First-principles data

WC gives SrMg2V2O8 in R3m (remark: doubtful: it includes the strain energy of another functional's geometry) an energy of mixing from Sr3V2O8 and Mg3V2O8 in the R-3m structure of 112.1 meV/atom.